Calculated properties

According to CCSD(T)//ωB97X-D3(BJ), dissociative electron capture by gaseous Pt(OH)2 to form the Pt(OH)⁻ anion and neutral OH (remark: not checked against measurements; a ground state's spin is unsure) has a thermochemical threshold energy at 0 K of 1.50 eV.
According to B2GP-PLYP-D3(BJ)//ωB97X-D3(BJ), the gas-phase dissociative ionization e⁻ + GeH2(NHMe2) → GeH2⁺ (as loosely held pieces) + HNMe2 + 2 e⁻ (remark: not checked against measurements) has a thermochemical threshold energy at 0 K of 9.99 eV.
According to CCSD(T)//ωB97X-D3(BJ), electron-impact ion-pair formation of Si⁺ and F⁻ from gas-phase SiF (remark: not checked against measurements) has a thermochemical threshold energy at 0 K of 10.82 eV.
At the r2SCAN-D4//ωB97X-D3(BJ) level, the gas-phase ion-pair formation e⁻ + SnEt2Cl2 → SnEt2Cl⁺ + Cl⁻ + e⁻ (remark: not checked against measurements) shows a thermochemical threshold energy at 0 K of 7.23 eV.
According to PBE0-D3(BJ)//ωB97X-D3(BJ), dissociative electron attachment to gas-phase SiFCl2 yielding F⁻ and SiCl2 (remark: not checked against measurements) has a thermochemical threshold energy at 0 K of 1.41 eV.
At the B2GP-PLYP-D3(BJ)//ωB97X-D3(BJ) level, dissociative electron attachment to gas-phase IrOBr2 yielding O⁻ and IrBr2 (remark: not checked against measurements) shows a thermochemical threshold energy at 0 K of 3.30 eV.
At the B2GP-PLYP-D3(BJ)//ωB97X-D3(BJ) level, the gas-phase DEA pathway from SnH2(NH3) to H plus a SnH(NH3)⁻ ion consisting of weakly bound subunits (remark: not checked against measurements) shows a thermochemical threshold energy at 0 K of 2.02 eV.
According to B2GP-PLYP-D3(BJ)//ωB97X-D3(BJ), the gas-phase dissociative ionization e⁻ + GeH2(NHMe2) → GeH(NHMe2) + H⁺ + 2 e⁻ (remark: not checked against measurements) has a thermochemical threshold energy at 0 K of 16.53 eV.
According to PBE0-D3(BJ)//ωB97X-D3(BJ), the electron-induced dipolar dissociation of gaseous CHF2CF2CH2F into F⁻ and rearranged CHF2CF2CH2⁺ (parent molecule: 1,1,2,2,3-pentafluoropropane) (remark: not checked against measurements) has a thermochemical threshold energy at 0 K of 9.22 eV.
At the B2GP-PLYP-D3(BJ)//ωB97X-D3(BJ) level, the gas-phase dissociative electron attachment e⁻ + Si(vinyl)Cl3 → SiCl3 + C2H3⁻ (remark: not checked against measurements) shows a thermochemical threshold energy at 0 K of 3.68 eV.
According to r2SCAN-D4//ωB97X-D3(BJ), the electron-induced loss of a singly charged bromine cation from gas-phase PHBr leaving neutral PH and 2 free electrons (remark: not checked against measurements) has a thermochemical threshold energy at 0 K of 14.64 eV.
At the ωB97M-V//ωB97X-D3(BJ) level, the gas-phase dissociative ionization e⁻ + Ga(allyl)3 → Ga(allyl)2 + allyl⁺ + 2 e⁻ (remark: not checked against measurements) shows a thermochemical threshold energy at 0 K of 10.46 eV.